Simulation summary

According to r2SCAN meta-GGA, tetragonal Nb4MnC4 (space group I4/m, no. 87) has an energy of formation of -0.54 eV per atom.